compound & symmetry & theory & bulk modulus B0 [GPa] \\
\hline
La6P5Se & C2/m, #12 & r2SCAN+rVV10 & 79 \\